{"formula": "substrate-free (100) slab of 6 cation planes cut from body-centered tetragonal ZnO (space group P42/mnm)", "case": "2×1 slab supercell, top and bottom each binding 4 H2O per 36 Å² cell, (hkl) in the 5.5 × 5.5 × 3.3 Å setting", "xc": "one-shot HSE06 on r2SCAN+rVV10 orbitals and geometries", "remark": "not checked against measurements", "energy with respect to bulk wurtzite (P63mc) and gas-phase H2O at 0 K [meV per cation]": -93.7, "energy of the crystal that it was cut from relative to the bulk wurtzite (P63mc) phase [meV per cation]": 50.7}
{"formula": "reaction Mo(PhEt)2* + O* → Mo(PhEt)* + cyclo[C(CH2CH3)CHCH(O)CHCHCH]* on Mo(111)", "case": "PhEt: ethylbenzene", "xc": "harmonic transition-state theory on r2SCAN+rVV10//rev-vdW-DF2", "remark": "the same calculation in rev-vdW-DF2 missed its lab check on barriers; the barrier may be far too high, as the path may not begin at the reactant's lowest pose; only an estimate, as no saddle converged", "log10 of the reverse rate coefficient in s⁻¹ per surface site at 300 °C, for unit coverages of the reacting species": -11.0}
{"formula": "H loss from cyclo[C(O)CCH2CH2CHCCH2CH2]* to the surface, giving cyclo[C(O)CCHCH2CHCCH2CH2]* + H*, on Pt(111)", "xc": "harmonic transition-state theory on r2SCAN+rVV10//rev-vdW-DF2", "remark": "the same calculation in rev-vdW-DF2 missed its lab check on barriers", "base-10 logarithm of the forward reaction rate constant in s⁻¹ at 200 °C": 9.7, "base-10 logarithm of the forward reaction rate constant in s⁻¹ at 300 °C": 10.3, "base-10 logarithm of the forward reaction rate constant in s⁻¹ at 400 °C": 10.7, "log10 of the reverse rate coefficient in s⁻¹ per surface site at 300 °C, for unit coverages of the reacting species": 3.6}
{"formula": "amorphous HfO2 on amorphous In3GaZn2O8", "case": "O vacancy with added 2 H (charge +2; 0.4 Å into the amorphous In3GaZn2O8 from the interface; nearest its centre are H at 1.3 Å, O at 1.8 Å and Ga at 1.9 Å) in a stack", "xc": "PBEsol on HSE06 geometries", "remark": "atoms' shifts narrowly missed their lab check; one small model of the interface", "change in initial-state O 1s binding energy caused by the defect at one atom 1.8 Å from its centre [eV]": 0.80, "change in initial-state Ga 2p binding energy caused by the defect at one atom 1.9 Å from its centre [eV]": 1.12, "change in initial-state Hf 4f binding energy caused by the defect at one atom 2.1 Å from its centre [eV]": 0.64, "change in initial-state O 1s binding energy caused by the defect at one atom 2.3 Å from its centre [eV]": 0.39, "change in initial-state O 1s binding energy caused by the defect at one atom 2.5 Å from its centre [eV]": 0.73, "change in initial-state Zn 2p binding energy caused by the defect at one atom 2.9 Å from its centre [eV]": 1.22}
{"formula": "the gas-phase silylation Mo(N(CH3)2)4 + Si2H6 → Mo(N(CH3)2)3(SiH3) + SiH3N(CH3)2", "xc": "PBE0-D3(BJ)//ωB97X-D3(BJ)", "remark": "not checked against measurements; a ground state's spin is unsure", "ΔrH(298 K) [kJ/mol]": 6.2}
{"formula": "bixbyite In2O3", "case": "zirconium-vacancy pair (ZrIn–VIn), charge -1, spin 1/2, on the In site with 6 O at a mean 2.18 Å and the In site with 6 O at a mean 2.19 Å, about C1 symmetry, nucleus: O with 4 In at 2.14 to 2.27 Å, 2.67 Å from the atom with the most spin", "xc": "r2SCAN on HSE06 geometries", "remark": "this charge is never the stable one; in a test radical the isotropic part was over 25% off the all-electron value", "isotropic part of the ¹⁷O hyperfine tensor [MHz]": -5.39, "anisotropic ¹⁷O hyperfine coupling constant b (A∥ = a + 2b) [MHz]": -9.62}
{"formula": "amorphous In-Zn oxide (In:Zn = 2:1)", "case": "Zn atom (bonded to 4 O; 2.46 Å from the defect) at interstitial H (charge -1; as a hydroxyl; nearest metals Zn at 2.5 Å, Zn at 2.6 Å, In at 2.7 Å, In at 2.8 Å and In at 2.9 Å)", "xc": "r²SCAN", "remark": "not checked against measurements; a learned potential made the glass; metals trap two of the electrons, and in HSE06 such forms are almost never as stable as charge +1; includes a lasting rearrangement of the glass; without the cell's charged background, about 0.2 eV higher per unit of positive charge; with the core hole its sign may differ", "initial-state chemical shift of the Zn 1s binding energy from its mean in the defect-free film [eV]": 0.06, "initial-state zinc 1s core-electron binding energy minus that of the same atom without the defect [eV]": -0.23}
{"formula": "amorphous In-Ga-Zn-O (In:Ga:Zn = 3:2:1)", "case": "O atom (bonded to 3 In and 1 Ga; 2.93 Å from the defect) at an O vacancy (charge 0; the missing O was bonded to 1 In and 2 Ga; nearest metals In at 1.7 Å, Ga at 1.8 Å, Ga at 2.6 Å, Ga at 3.1 Å and In at 3.8 Å)", "xc": "HSE06 on r2SCAN geometries", "remark": "such values missed their lab check; a learned potential made the glass; the sign means little, as η is near 1", "¹⁷O quadrupole coupling constant (C_Q) [MHz]": 2.06}